DFT results

compound, symmetry, system, method, remark, result
Tl3InP2Bi2, C2, -, DFT (r2SCAN), -, electronic DOS in a window of about ±0.2 eV centered on the Fermi energy 0.060 states/eV per atom
Hf₂MnRh, "P4/mmm, no. 123", -, DFT (LDA), -, electronic DOS in a window of about ±0.2 eV centered on the Fermi energy 0.322 states/eV per atom; ⟨v_F⟩ 3.780 10⁵ m/s
Hf3ZrCN2, I4mm, -, r2SCAN+rVV10, -, electronic DOS in a window of about ±0.2 eV centered on the Fermi energy 0.466 states/eV per atom
Y2Co2RhGe, C2/m, -, LDA (VWN), -, electronic DOS in a window of about ±0.2 eV centered on the Fermi energy 0.847 states/eV per atom
WRh₃, "I4/mmm, no. 139", under 5 GPa, optB86b-vdW, -, electronic DOS in a window of about ±0.2 eV centered on the Fermi energy 1.042 states/eV per atom; ⟨v_F⟩ 3.301 10⁵ m/s
PdIn, "P6/mmm, no. 191", -, DFT (LDA), -, electronic DOS in a window of about ±0.2 eV centered on the Fermi energy 0.392 states/eV per atom; ΔE relative to P213 41.39 meV atom⁻¹
CuRh₄Ti₅, "P4/mmm, no. 123", -, r2SCAN+rVV10, doubtful, electronic DOS in a window of about ±0.2 eV centered on the Fermi energy 1.056 states/eV per atom
Sc₂AlO, "P6₃/mmc, no. 194", -, DFT-PBEsol, -, electronic DOS in a window of about ±0.2 eV centered on the Fermi energy 0.371 states/eV per atom; Hill shear modulus 82.43 GPa; modulus of elasticity (Hill average) 199.3 GPa; c11 211.7 GPa; c12 51.99 GPa; c13 69.95 GPa
NbVN, "P31m, no. 157", -, vdW-DF-cx, -, electronic DOS in a window of about ±0.2 eV centered on the Fermi energy 0.460 states/eV per atom
ScAu₄, "I4/m, no. 87", -, DFT-PBEsol, -, electronic DOS in a window of about ±0.2 eV centered on the Fermi energy 0.274 states/eV per atom
Ti3S2Te4, P3m1, -, BEEF-vdW, "doubtful: the average over energy may be far from the value at the Fermi level itself, and can even change the other way", electronic DOS in a window of about ±0.2 eV centered on the Fermi energy 0.523 states/eV per atom
AlB2-type ZrB2, P6/mmm, -1% biaxial strain in the (10-10) plane, DFT (LDA), -, electronic DOS in a window of about ±0.2 eV centered on the Fermi energy 0.101 states/eV per atom; strain energy 4.181 meV atom⁻¹; half-trace of the in-plane stress tensor (compression negative) -6.893 GPa
Sc₆TaSbO₂, "Fm-3m, no. 225", lattice fixed to that of Sc₆TaNbO₂, r2SCAN+rVV10, -, electronic DOS in a window of about ±0.2 eV centered on the Fermi energy 1.164 states/eV per atom
YbPd₂Si₂, "I4/mmm, no. 139", lattice fixed to that of YbNi₂Si₂, DFT-PBEsol, -, electronic DOS in a window of about ±0.2 eV centered on the Fermi energy 0.538 states/eV per atom
Hf2ZrRh, P4/mmm, "+1.6% uniaxial strain along [110], other dimensions held", DFT (r2SCAN), -, electronic DOS in a window of about ±0.2 eV centered on the Fermi energy 0.892 states/eV per atom; ⟨v_F⟩ 3.575 10⁵ m/s; strain energy 3.168 meV atom⁻¹; stress along the uniaxial loading direction (positive for tension) 3.117 GPa
HfRh2Pt, P4/mmm, on the lattice of HfRh2Ni, DFT (r2SCAN), -, electronic DOS in a window of about ±0.2 eV centered on the Fermi energy 0.532 states/eV per atom; ⟨v_F⟩ 5.559 10⁵ m/s